Pd₄Mg₃Sb in R3̄m, #166
functional: r2SCAN
elastic constant C11: 179 GPa
elastic constant C12: 79.3 GPa
elastic constant C13: 73.1 GPa
elastic constant C33: 197 GPa
elastic constant C44: 33.7 GPa
elastic constant C14: -20.6 GPa

InCsO₂ in Pna2₁, #33
functional: r2SCAN
O 2p orbital occupancy per atom: 5.1
centroid of the occupied O 2p PDOS (E_VBM = 0): -1.00 eV